low-cristobalite SiO$_2$(101) carrying 4.9 single silanol (≡Si–OH) sites per nm², etch step (*O)3SiCl + HF(g) + H2O(g) → (*O)2SiClF + *OH + H2O(g) (HF breaking the Si-O back bond, with H2O as the proton's relay), 1.63 nm² cell by r2SCAN+rVV10 -> vibrational zero-point correction to ΔE‡ with respect to the pre-reaction adsorption complex 0.02 eV, ΔE$_{ZPE}$ of the transition state vs. separated reactants 0.20 eV, zero-point contribution to the pre-reaction co-adsorption energy of the two molecules 0.18 eV, zero-point contribution to ΔE$_{rxn}$ from separated reactants to separated products 0.11 eV
Si(100)(2×1) with two Br atoms per dimer (one on each Si), etch step (*Si)2(*SiBr)SiBr + H2O(g) → (*Si)2SiBr(OH) + *SiHBr (H2O breaking the Si-Si dimer bond), 1.18 nm² cell by r2SCAN+rVV10 -> vibrational zero-point correction to ΔE‡ with respect to the pre-reaction adsorption complex -0.07 eV, ΔE$_{ZPE}$ of the transition state vs. separated reactants -0.06 eV, ZPE correction to E$_{ads}$ (before reaction) 0.02 eV, change in zero-point energy from the separated reactants to the product 0.02 eV